Computed values

1. Ga$_{6}$AlPAs$_{6}$ [R3m, no. 160], neutral vacant Ga site (Va$_\text{Ga}$) (site 3 of 6), 42-atom cell, chemical potentials of the pure elements: PBEsol (remark: doubtful) defect formation enthalpy ΔH$_{f}$ 3.20 eV